{"compound": "ML NbOBr2 (structure type: NbOI2)", "system": "strain of +2% along the halogen-bridged axis, metal-oxygen chain lattice constant held, relaxed from polar initial positions", "method": "r2SCAN+rVV10", "remark": "not checked against measurements", "2D stress along the metal-oxygen chain axis, positive if tensile [N/m]": 0.12, "2D stress along the halogen-bridged axis, positive if tensile [N/m]": 1.40}